{"compound": "N* on Al/Sc-terminated Al3Sc(111) bearing 12.1 N* per nm²", "system": "periodic surface cell of 1.16 square nanometres", "method": "rev-vdW-DF2", "remark": "the surface itself rearranges; the layer rearranges into a lower form than its reference; the layer has a lower arrangement that the search missed; may include a further rebuilding of the surface", "shortest N-Al distance (adsorbate N, surface Al) [Å]": 1.78, "shortest N-Sc distance (adsorbate N, surface Sc) [Å]": 1.99}
{"compound": "NO adsorbed on Al/Cu-terminated η2-CuAl(001) (axes b < c < a)", "method": "rev-vdW-DF2", "shortest N-Al distance (adsorbate N, surface Al) [Å]": 1.92, "shortest N-Cu distance (adsorbate N, surface Cu) [Å]": 2.19, "shortest O-Al distance (adsorbate O, surface Al) [Å]": 1.84, "intra-adsorbate N–O bond length [Å]": 1.51}